Simulation summary

crystal, system, theory, shortest bond from adsorbate C to surface Zr [Å], largest Δd(C-H) on adsorption [Å]
"CH4 adsorption on fluorinated monoclinic ZrO2(001), bridging F coverage 7.5 nm⁻²", "molecular adsorption, coverage 0.93 nm⁻²", r2SCAN+rVV10, 3.10, 0.006